Relaxed structures from a DFT study of the ligand transfer F* + SnCl4 → Cl* + SnFCl3, which hands Cl to the added Al atom (originally bonded to 5 F) on α-AlF3(01-12) with one added AlF3 unit

They can include metastable forms and reference structures, such as a clean host or a free molecule. Learned potentials proposed many of the starting structures, and made any amorphous part.

A slab (Al49Cl4F147Sn), relaxed in r2SCAN+rVV10 with the first 56 atoms held:
201
Lattice="13.872 0 0 0.5614 13.8607 0 0 0 30" pbc="T T F"
F 6.68 0.451 6
F 13.616 0.451 6.001
F 3.353 3.916 6
F 10.285 3.914 6.001
F 6.958 7.379 6.001
F 13.898 7.383 6
F 3.633 10.847 6
F 10.57 10.849 6
F 1.965 0.369 7.363
F 8.901 0.369 7.363
F 3.991 1.794 7.396
F 10.927 1.794 7.397
F 5.574 3.834 7.363
F 12.509 3.834 7.362
F 0.663 5.26 7.395
F 7.6 5.259 7.396
F 2.246 7.3 7.363
F 9.181 7.299 7.362
F 4.272 8.725 7.396
F 11.207 8.725 7.395
F 5.854 10.765 7.363
F 12.791 10.765 7.363
F 0.944 12.19 7.396
F 7.88 12.19 7.396
Al 0.153 0.141 7.579
Al 7.089 0.141 7.579
Al 3.762 3.606 7.579
Al 10.697 3.606 7.58
Al 0.434 7.072 7.579
Al 7.37 7.071 7.579
Al 4.042 10.536 7.579
Al 10.978 10.537 7.579
Al 3.605 0.18 7.966
Al 10.541 0.18 7.967
Al 0.277 3.646 7.966
Al 7.214 3.645 7.967
Al 3.886 7.111 7.966
Al 10.822 7.111 7.965
Al 0.559 10.576 7.966
Al 7.494 10.576 7.966
F 6.93 1.913 8.076
F 13.866 1.913 8.076
F 2.002 3.298 8.083
F 8.938 3.297 8.086
F 3.603 5.378 8.076
F 10.539 5.378 8.075
F 5.611 6.763 8.085
F 12.546 6.763 8.082
F 7.211 8.843 8.075
F 14.147 8.843 8.077
F 2.283 10.227 8.084
F 9.219 10.228 8.083
F 3.883 12.308 8.076
F 10.819 12.308 8.077
F 5.891 13.693 8.084
F 12.827 13.693 8.084
F 11.028 3.358 9.43
F 7.744 6.807 9.428
F 0.802 6.889 9.437
F 4.396 10.259 9.441
F 11.334 10.287 9.437
F 8.04 13.736 9.425
F 4.091 3.34 9.453
F 1.079 13.819 9.456
F 3.282 0.617 9.6
F 10.253 0.605 9.625
F 13.87 3.957 9.613
F 6.942 4.061 9.626
F 3.56 7.535 9.607
F 10.515 7.541 9.617
F 14.133 10.888 9.622
F 7.211 10.992 9.623
F 5.466 0.589 10.836
F 4.561 12.38 10.841
F 7.635 2.011 10.918
F 4.268 5.454 10.861
F 11.191 5.498 10.902
F 5.725 7.515 10.861
F 7.893 8.939 10.913
F 9.349 11.022 10.944
F 11.494 12.426 10.91
F 12.397 0.653 10.972
F 9.059 4.097 10.986
F 12.659 7.599 10.953
F 2.403 10.962 10.979
Al 7.21 0.272 11.144
F 2.11 4.037 11.059
Al 7.47 7.2 11.148
F 0.953 8.928 11.134
Al 0.27 0.247 11.231
F 0.674 2.003 11.185
Al 3.891 3.719 11.206
Al 10.798 3.751 11.162
Al 0.533 7.19 11.202
Al 4.171 10.647 11.184
Al 11.093 10.685 11.165
Al 3.749 0.249 11.296
Al 0.355 3.762 11.349
Al 4.008 7.179 11.32
Al 10.677 0.299 11.375
Al 7.344 3.738 11.387
F 13.919 5.509 11.376
Al 10.938 7.234 11.358
Al 0.666 10.68 11.37
Al 7.635 10.671 11.374
F 14.233 12.415 11.435
F 12.487 3.366 11.521
F 3.501 2.002 11.633
F 10.375 2.057 11.635
F 5.62 3.357 11.569
F 7.07 5.503 11.629
F 2.265 6.826 11.589
F 9.182 6.885 11.615
F 3.775 8.936 11.627
F 10.657 8.995 11.627
F 5.9 10.312 11.597
F 12.789 10.319 11.6
F 7.37 12.435 11.627
F 2.572 13.752 11.582
F 9.482 13.807 11.622
F 6.868 0.728 12.89
F 3.805 4.196 12.941
F 10.665 4.218 12.949
F 7.122 7.648 12.896
F 3.991 11.097 12.923
F 10.897 11.159 12.941
F 0.011 0.305 13.027
F 4.41 6.876 13.033
F 14.14 7.278 13.006
F 4.775 13.776 12.979
F 11.053 0.031 13.097
F 7.672 3.492 13.136
F 0.372 3.922 13.098
F 11.287 6.964 13.078
F 8.024 10.404 13.106
F 0.869 10.716 13.128
F 2.146 0.601 14.255
F 4.301 2.042 14.304
F 9.026 0.67 14.389
F 11.201 2.182 14.401
F 2.349 7.501 14.373
F 9.261 7.6 14.392
F 4.584 8.986 14.359
F 11.472 9.11 14.387
Al 7.293 0.413 14.537
F 2.205 3.37 14.481
F 7.817 5.61 14.512
F 6.029 11.035 14.462
F 8.149 12.543 14.466
F 13.897 2.099 14.624
Al 10.888 3.9 14.638
F 5.695 4.065 14.639
Al 7.523 7.343 14.55
Al 11.191 10.836 14.619
Al 3.884 0.338 14.708
Al 3.948 3.784 14.695
Al 4.302 10.737 14.653
Al 0.407 0.371 14.785
Al 0.615 7.267 14.761
Al 4.106 7.271 14.792
F 0.368 8.999 14.785
F 2.598 10.321 14.77
Al 10.794 0.441 14.915
Al 0.505 3.768 14.878
Al 11.019 7.373 14.889
Al 7.455 3.845 15.01
F 0.884 5.506 14.982
Al 0.856 10.705 14.968
Al 7.765 10.784 14.953
F 12.921 11.053 14.985
F 1.218 12.469 14.985
F 4.068 12.483 15.04
F 5.639 0.065 15.118
F 9.261 3.531 15.128
F 12.599 4.111 15.13
F 3.735 5.524 15.117
F 10.657 5.578 15.122
F 5.882 6.997 15.142
F 12.773 6.981 15.105
F 9.561 10.476 15.147
F 10.987 12.507 15.139
F 12.558 0.099 15.193
F 7.152 2.03 15.197
F 7.408 8.98 15.175
F 1.033 0.851 16.438
F 3.469 0.85 16.372
F 3.572 3.282 16.413
F 3.713 7.8 16.403
F 10.451 0.904 16.48
F 10.731 7.835 16.465
F 7.496 11.199 16.543
F 1.008 3.357 16.562
F 7.286 4.23 16.618
F 1.149 10.428 16.666
Al 2.284 2.092 16.985
Cl 4.379 10.525 17.075
Cl 0.914 7.445 17.189
Sn 2.619 9.044 17.92
F 2.334 2.057 18.611
Cl 3.837 7.682 19.338
Cl 1.59 10.338 19.531

A slab (Al49Cl4F147Sn), relaxed in r2SCAN+rVV10 with the first 56 atoms held:
201
Lattice="13.872 0 0 0.5614 13.8607 0 0 0 30" pbc="T T F"
F 6.68 0.451 6
F 13.616 0.451 6.001
F 3.353 3.916 6
F 10.285 3.914 6.001
F 6.958 7.379 6.001
F 13.898 7.383 6
F 3.633 10.847 6
F 10.57 10.849 6
F 1.965 0.369 7.363
F 8.901 0.369 7.363
F 3.991 1.794 7.396
F 10.927 1.794 7.397
F 5.574 3.834 7.363
F 12.509 3.834 7.362
F 0.663 5.26 7.395
F 7.6 5.259 7.396
F 2.246 7.3 7.363
F 9.181 7.299 7.362
F 4.272 8.725 7.396
F 11.207 8.725 7.395
F 5.854 10.765 7.363
F 12.791 10.765 7.363
F 0.944 12.19 7.396
F 7.88 12.19 7.396
Al 0.153 0.141 7.579
Al 7.089 0.141 7.579
Al 3.762 3.606 7.579
Al 10.697 3.606 7.58
Al 0.434 7.072 7.579
Al 7.37 7.071 7.579
Al 4.042 10.536 7.579
Al 10.978 10.537 7.579
Al 3.605 0.18 7.966
Al 10.541 0.18 7.967
Al 0.277 3.646 7.966
Al 7.214 3.645 7.967
Al 3.886 7.111 7.966
Al 10.822 7.111 7.965
Al 0.559 10.576 7.966
Al 7.494 10.576 7.966
F 6.93 1.913 8.076
F 13.866 1.913 8.076
F 2.002 3.298 8.083
F 8.938 3.297 8.086
F 3.603 5.378 8.076
F 10.539 5.378 8.075
F 5.611 6.763 8.085
F 12.546 6.763 8.082
F 7.211 8.843 8.075
F 14.147 8.843 8.077
F 2.283 10.227 8.084
F 9.219 10.228 8.083
F 3.883 12.308 8.076
F 10.819 12.308 8.077
F 5.891 13.693 8.084
F 12.827 13.693 8.084
F 11.034 3.357 9.428
F 7.749 6.802 9.424
F 0.801 6.868 9.434
F 4.404 10.261 9.445
F 11.348 10.279 9.43
F 8.041 13.735 9.424
F 4.096 3.337 9.45
F 1.08 13.791 9.453
F 3.289 0.608 9.605
F 10.246 0.608 9.623
F 13.871 4.007 9.606
F 6.947 4.065 9.625
F 3.555 7.537 9.604
F 10.519 7.538 9.618
F 14.121 10.934 9.621
F 7.181 10.994 9.617
F 5.469 0.586 10.843
F 12.397 0.635 10.942
F 7.643 2.011 10.91
F 4.272 5.454 10.854
F 11.201 5.498 10.906
F 5.727 7.511 10.855
F 7.878 8.939 10.895
F 2.409 10.969 10.923
F 9.334 11.005 10.885
F 4.558 12.375 10.875
F 11.493 12.424 10.894
F 9.069 4.096 10.981
F 12.665 7.597 10.952
F 0.945 8.931 11.042
Al 7.216 0.273 11.142
F 0.684 2.019 11.086
F 2.122 4.047 11.054
Al 7.475 7.199 11.139
Al 11.086 10.687 11.148
Al 0.275 0.26 11.216
Al 3.9 3.717 11.2
Al 10.809 3.749 11.159
Al 0.54 7.201 11.193
Al 4.157 10.644 11.193
Al 3.752 0.249 11.306
Al 0.367 3.769 11.337
Al 4.01 7.178 11.307
Al 10.682 0.295 11.37
Al 7.355 3.737 11.382
F 13.935 5.523 11.423
Al 10.947 7.234 11.361
Al 0.68 10.679 11.363
Al 7.625 10.671 11.357
F 12.501 3.368 11.514
F 14.273 12.419 11.527
F 3.51 2.002 11.636
F 10.39 2.054 11.634
F 5.631 3.356 11.564
F 7.08 5.503 11.627
F 2.269 6.835 11.593
F 9.19 6.89 11.616
F 3.773 8.93 11.625
F 10.668 8.994 11.62
F 5.884 10.326 11.618
F 12.792 10.35 11.627
F 7.377 12.436 11.622
F 2.575 13.769 11.588
F 9.487 13.806 11.622
F 6.88 0.738 12.887
F 3.823 4.189 12.934
F 10.677 4.216 12.943
F 7.134 7.654 12.882
F 10.771 11.165 12.888
F 13.879 0.474 12.979
F 4.412 6.873 13.021
F 0.301 7.364 13.01
F 3.901 11.051 12.962
F 4.783 13.758 12.99
F 11.059 0.019 13.093
F 7.691 3.49 13.129
F 0.398 3.888 13.09
F 11.319 6.98 13.084
F 8.01 10.395 13.084
F 1.047 10.555 13.08
F 2.181 0.66 14.239
F 4.335 2.037 14.298
F 9.042 0.652 14.408
F 11.223 2.181 14.397
F 2.382 7.531 14.443
F 9.286 7.616 14.368
F 4.516 8.972 14.4
F 11.467 9.126 14.429
F 5.996 11.002 14.44
F 8.133 12.539 14.424
Al 7.306 0.413 14.532
F 2.223 3.383 14.483
F 7.857 5.61 14.493
Al 7.558 7.342 14.527
Al 11.166 10.861 14.543
F 12.902 11.144 14.481
Al 10.91 3.899 14.632
F 5.718 4.068 14.63
Al 3.899 0.334 14.715
Al 0.427 0.41 14.737
F 13.895 2.133 14.679
Al 3.972 3.766 14.684
Al 4.26 10.732 14.687
F 1.275 12.531 14.673
Al 4.141 7.234 14.776
Al 0.632 7.324 14.762
Al 10.825 0.43 14.918
Al 0.527 3.799 14.879
Al 11.035 7.381 14.901
F 0.381 9.044 14.879
Al 0.785 10.804 14.911
Al 7.748 10.785 14.92
Al 7.48 3.848 14.999
F 0.893 5.546 14.963
F 2.564 10.377 15.048
F 5.656 0.066 15.123
F 9.283 3.529 15.126
F 12.618 4.141 15.118
F 3.746 5.503 15.091
F 10.676 5.582 15.105
F 5.914 6.979 15.091
F 12.802 7.022 15.144
F 9.543 10.491 15.109
F 4.082 12.479 15.087
F 12.591 0.09 15.168
F 7.172 2.033 15.19
F 7.414 8.974 15.163
F 11.001 12.498 15.166
F 1.062 0.841 16.411
F 3.494 0.852 16.376
F 3.597 3.276 16.405
F 10.492 0.909 16.481
F 3.895 7.62 16.473
F 10.701 7.791 16.481
F 7.484 11.219 16.508
F 1.039 3.383 16.565
F 7.309 4.25 16.604
F 0.567 10.933 16.562
Al 2.295 2.089 16.972
Cl 4.597 10.372 17.109
Cl 1.075 7.523 17.24
Sn 3.013 8.769 18.036
F 2.344 2.057 18.6
Cl 1.867 10.264 19.345
Cl 4.147 7.416 19.486

A slab (Al49Cl4F147Sn), relaxed in r2SCAN+rVV10 with the first 56 atoms held:
201
Lattice="13.872 0 0 0.5614 13.8607 0 0 0 30" pbc="T T F"
F 6.68 0.451 6
F 13.616 0.451 6.001
F 3.353 3.916 6
F 10.285 3.914 6.001
F 6.958 7.379 6.001
F 13.898 7.383 6
F 3.633 10.847 6
F 10.57 10.849 6
F 1.965 0.369 7.363
F 8.901 0.369 7.363
F 3.991 1.794 7.396
F 10.927 1.794 7.397
F 5.574 3.834 7.363
F 12.509 3.834 7.362
F 0.663 5.26 7.395
F 7.6 5.259 7.396
F 2.246 7.3 7.363
F 9.181 7.299 7.362
F 4.272 8.725 7.396
F 11.207 8.725 7.395
F 5.854 10.765 7.363
F 12.791 10.765 7.363
F 0.944 12.19 7.396
F 7.88 12.19 7.396
Al 0.153 0.141 7.579
Al 7.089 0.141 7.579
Al 3.762 3.606 7.579
Al 10.697 3.606 7.58
Al 0.434 7.072 7.579
Al 7.37 7.071 7.579
Al 4.042 10.536 7.579
Al 10.978 10.537 7.579
Al 3.605 0.18 7.966
Al 10.541 0.18 7.967
Al 0.277 3.646 7.966
Al 7.214 3.645 7.967
Al 3.886 7.111 7.966
Al 10.822 7.111 7.965
Al 0.559 10.576 7.966
Al 7.494 10.576 7.966
F 6.93 1.913 8.076
F 13.866 1.913 8.076
F 2.002 3.298 8.083
F 8.938 3.297 8.086
F 3.603 5.378 8.076
F 10.539 5.378 8.075
F 5.611 6.763 8.085
F 12.546 6.763 8.082
F 7.211 8.843 8.075
F 14.147 8.843 8.077
F 2.283 10.227 8.084
F 9.219 10.228 8.083
F 3.883 12.308 8.076
F 10.819 12.308 8.077
F 5.891 13.693 8.084
F 12.827 13.693 8.084
F 11.037 3.353 9.428
F 0.812 6.848 9.406
F 7.744 6.791 9.417
F 4.402 10.266 9.447
F 11.36 10.271 9.423
F 4.093 3.35 9.453
F 8.029 13.748 9.455
F 1.079 13.785 9.457
F 3.3 0.619 9.601
F 10.25 0.603 9.624
F 6.95 4.045 9.629
F 13.871 4.019 9.607
F 3.56 7.528 9.613
F 10.496 7.541 9.61
F 7.167 11.01 9.603
F 14.138 10.954 9.628
F 5.484 0.591 10.89
F 12.402 0.62 10.933
F 4.263 5.468 10.876
F 11.194 5.494 10.895
F 5.721 7.515 10.862
F 12.652 7.595 10.887
F 7.876 8.932 10.852
F 9.346 10.996 10.858
F 4.565 12.381 10.867
F 11.512 12.414 10.887
F 7.643 1.999 10.971
F 9.069 4.087 10.978
F 0.951 8.939 10.967
F 2.416 10.979 10.956
F 0.678 2.029 11.089
F 2.114 4.062 11.058
Al 0.532 7.219 11.128
Al 7.466 7.194 11.128
Al 11.1 10.682 11.136
Al 0.277 0.258 11.218
Al 7.225 0.262 11.21
Al 3.897 3.729 11.206
Al 10.806 3.742 11.158
Al 4.166 10.652 11.198
Al 3.755 0.26 11.294
Al 0.365 3.782 11.342
Al 4.005 7.189 11.345
Al 10.939 7.229 11.341
Al 7.631 10.662 11.305
Al 10.69 0.285 11.371
Al 7.351 3.732 11.39
F 13.933 5.548 11.429
Al 0.694 10.669 11.386
F 12.502 3.379 11.518
F 3.501 2.013 11.626
F 10.402 2.046 11.636
F 5.624 3.364 11.569
F 7.078 5.502 11.618
F 2.245 6.857 11.598
F 9.184 6.892 11.608
F 3.767 8.946 11.625
F 10.675 8.991 11.614
F 5.897 10.32 11.611
F 12.803 10.337 11.628
F 7.389 12.407 11.633
F 14.294 12.405 11.58
F 2.576 13.776 11.577
F 9.508 13.781 11.627
F 3.808 4.202 12.933
F 10.677 4.21 12.943
F 14.093 7.496 12.925
F 7.138 7.659 12.868
F 10.784 11.161 12.878
F 13.863 0.501 12.967
F 6.947 0.647 12.987
F 8.054 10.332 13.019
F 3.934 11.065 12.967
F 4.77 13.775 12.968
F 11.069 0.008 13.095
F 7.695 3.509 13.128
F 0.387 3.938 13.102
F 4.397 6.927 13.063
F 11.315 6.964 13.062
F 1.054 10.424 13.119
F 2.163 0.697 14.199
F 4.326 2.072 14.282
F 11.226 2.172 14.406
F 2.335 7.514 14.359
F 9.273 7.604 14.366
F 4.549 9.032 14.43
F 11.476 9.098 14.384
F 6.056 11.046 14.439
F 8.141 12.462 14.422
F 9.069 0.615 14.454
F 2.21 3.421 14.491
F 7.859 5.601 14.48
Al 7.535 7.317 14.513
Al 11.214 10.837 14.52
F 12.948 11.058 14.466
Al 10.904 3.888 14.631
F 5.712 4.101 14.629
Al 0.608 7.331 14.603
F 1.282 12.526 14.592
Al 0.427 0.41 14.718
Al 3.875 0.376 14.666
Al 7.335 0.363 14.715
F 13.897 2.147 14.671
Al 3.967 3.805 14.69
Al 4.292 10.77 14.698
Al 7.804 10.723 14.769
Al 10.84 0.414 14.926
Al 0.519 3.816 14.89
Al 4.104 7.29 14.886
Al 11.024 7.368 14.877
Al 7.468 3.846 14.991
F 0.869 5.599 15.012
Al 0.84 10.795 14.975
F 4.065 12.52 15.037
F 5.598 0.029 15.089
F 7.141 2.063 15.141
F 9.282 3.522 15.128
F 12.611 4.148 15.124
F 3.726 5.519 15.092
F 10.678 5.58 15.1
F 5.917 6.995 15.112
F 12.812 7.042 15.099
F 7.421 8.98 15.113
F 2.614 10.437 15.125
F 9.571 10.459 15.072
F 12.604 0.077 15.157
F 0.496 8.973 15.155
F 11.049 12.458 15.171
F 3.475 0.875 16.329
F 1.059 0.843 16.39
F 3.587 3.286 16.407
F 10.547 0.881 16.502
F 3.762 7.706 16.466
F 10.718 7.805 16.457
F 7.615 11.044 16.488
F 1.024 3.392 16.572
F 7.323 4.25 16.599
F 0.514 11.097 16.578
Al 2.287 2.098 16.959
Cl 4.82 10.655 17.141
Cl 8.187 13.791 17.144
Sn 6.595 12.126 17.973
F 2.338 2.038 18.587
Cl 5.182 13.636 18.976
Cl 7.683 10.949 19.594

A slab (Al49Cl4F147Sn), relaxed in r2SCAN+rVV10 with the first 56 atoms held:
201
Lattice="13.872 0 0 0.5614 13.8607 0 0 0 30" pbc="T T F"
F 6.68 0.451 6
F 13.616 0.451 6.001
F 3.353 3.916 6
F 10.285 3.914 6.001
F 6.958 7.379 6.001
F 13.898 7.383 6
F 3.633 10.847 6
F 10.57 10.849 6
F 1.965 0.369 7.363
F 8.901 0.369 7.363
F 3.991 1.794 7.396
F 10.927 1.794 7.397
F 5.574 3.834 7.363
F 12.509 3.834 7.362
F 0.663 5.26 7.395
F 7.6 5.259 7.396
F 2.246 7.3 7.363
F 9.181 7.299 7.362
F 4.272 8.725 7.396
F 11.207 8.725 7.395
F 5.854 10.765 7.363
F 12.791 10.765 7.363
F 0.944 12.19 7.396
F 7.88 12.19 7.396
Al 0.153 0.141 7.579
Al 7.089 0.141 7.579
Al 3.762 3.606 7.579
Al 10.697 3.606 7.58
Al 0.434 7.072 7.579
Al 7.37 7.071 7.579
Al 4.042 10.536 7.579
Al 10.978 10.537 7.579
Al 3.605 0.18 7.966
Al 10.541 0.18 7.967
Al 0.277 3.646 7.966
Al 7.214 3.645 7.967
Al 3.886 7.111 7.966
Al 10.822 7.111 7.965
Al 0.559 10.576 7.966
Al 7.494 10.576 7.966
F 6.93 1.913 8.076
F 13.866 1.913 8.076
F 2.002 3.298 8.083
F 8.938 3.297 8.086
F 3.603 5.378 8.076
F 10.539 5.378 8.075
F 5.611 6.763 8.085
F 12.546 6.763 8.082
F 7.211 8.843 8.075
F 14.147 8.843 8.077
F 2.283 10.227 8.084
F 9.219 10.228 8.083
F 3.883 12.308 8.076
F 10.819 12.308 8.077
F 5.891 13.693 8.084
F 12.827 13.693 8.084
F 11.034 3.352 9.43
F 0.81 6.847 9.406
F 7.74 6.803 9.422
F 4.412 10.252 9.419
F 11.353 10.267 9.424
F 4.088 3.349 9.456
F 1.089 13.783 9.459
F 8.03 13.755 9.458
F 3.308 0.619 9.607
F 10.249 0.617 9.616
F 13.887 4.015 9.611
F 6.958 4.052 9.626
F 3.556 7.53 9.612
F 10.496 7.533 9.612
F 7.177 10.99 9.617
F 14.117 10.953 9.625
F 4.563 12.386 10.835
F 5.485 0.595 10.904
F 12.417 0.619 10.915
F 4.257 5.468 10.879
F 11.196 5.487 10.908
F 5.714 7.522 10.866
F 12.648 7.587 10.887
F 7.866 8.937 10.884
F 2.4 10.97 10.894
F 9.339 10.991 10.882
F 11.515 12.41 10.868
F 7.655 2.006 10.966
F 9.079 4.087 10.998
F 0.942 8.937 10.971
F 0.691 2.023 11.104
F 2.119 4.059 11.08
Al 0.527 7.214 11.128
Al 7.462 7.201 11.138
Al 4.154 10.656 11.135
Al 11.091 10.678 11.137
Al 0.289 0.255 11.221
Al 7.232 0.267 11.22
Al 3.902 3.724 11.211
Al 10.814 3.736 11.164
Al 3.766 0.257 11.312
Al 10.699 0.281 11.337
Al 0.37 3.778 11.349
Al 4.001 7.191 11.342
Al 10.934 7.224 11.346
Al 7.353 3.738 11.382
F 13.936 5.542 11.432
Al 0.685 10.667 11.38
Al 7.624 10.665 11.355
F 12.512 3.362 11.501
F 3.505 2.008 11.642
F 10.416 2.037 11.643
F 5.628 3.359 11.554
F 7.071 5.507 11.606
F 2.241 6.862 11.595
F 9.181 6.89 11.61
F 3.759 8.958 11.612
F 10.677 8.985 11.616
F 5.866 10.339 11.615
F 12.799 10.338 11.633
F 7.383 12.417 11.628
F 14.3 12.404 11.581
F 2.585 13.768 11.589
F 9.525 13.778 11.619
F 3.831 4.191 12.941
F 14.083 7.491 12.924
F 7.13 7.652 12.88
F 3.837 11.127 12.877
F 10.787 11.167 12.875
F 11.151 0.001 13.049
F 13.878 0.487 12.983
F 6.958 0.666 12.979
F 10.729 4.176 12.964
F 4.767 13.744 12.998
F 7.679 3.551 13.118
F 0.364 3.933 13.113
F 4.387 6.928 13.058
F 11.308 6.948 13.064
F 1.054 10.433 13.123
F 8.003 10.35 13.074
F 2.191 0.634 14.255
F 9.136 0.677 14.294
F 4.317 2.051 14.311
F 2.324 7.495 14.339
F 8.161 12.481 14.347
F 9.27 7.605 14.374
F 4.488 9.044 14.398
F 11.459 9.088 14.354
F 5.974 11.002 14.433
F 11.236 2.159 14.522
F 2.209 3.418 14.476
F 7.836 5.629 14.519
Al 7.524 7.357 14.537
Al 4.236 10.781 14.524
Al 11.178 10.818 14.521
F 12.922 11.037 14.494
Al 0.601 7.317 14.6
F 1.244 12.514 14.623
Al 3.929 0.339 14.729
Al 0.44 0.403 14.738
Al 7.389 0.358 14.714
F 13.908 2.134 14.677
Al 3.962 3.788 14.698
Al 10.916 3.901 14.664
F 5.701 4.106 14.66
Al 10.84 0.382 14.809
Al 0.528 3.807 14.9
Al 4.086 7.279 14.881
Al 11.015 7.375 14.878
Al 7.757 10.791 14.906
Al 7.459 3.867 14.971
F 0.868 5.59 15.023
Al 0.819 10.778 14.992
F 5.649 0.056 15.119
F 7.175 2.087 15.094
F 9.277 3.527 15.075
F 3.713 5.508 15.095
F 10.679 5.584 15.12
F 5.891 7.018 15.106
F 12.808 7.039 15.095
F 2.627 10.465 15.148
F 9.566 10.475 15.112
F 4.113 12.456 15.122
F 11.041 12.478 15.114
F 12.581 0.103 15.194
F 12.621 4.141 15.152
F 0.509 8.962 15.151
F 7.417 8.99 15.158
F 7.936 0.114 16.419
F 1.055 0.831 16.415
F 3.49 0.843 16.388
F 3.575 3.267 16.413
F 3.737 7.721 16.449
F 10.42 0.738 16.481
F 10.742 7.823 16.459
F 7.469 11.209 16.49
F 1.035 3.371 16.576
F 7.366 4.198 16.604
F 0.498 11.065 16.598
Al 2.3 2.074 17.01
Sn 8.902 1.088 17.973
Cl 10.081 3.078 18.15
Cl 6.821 1.665 18.757
Cl 2.347 2.021 19.077
Cl 10.279 13.189 19.167
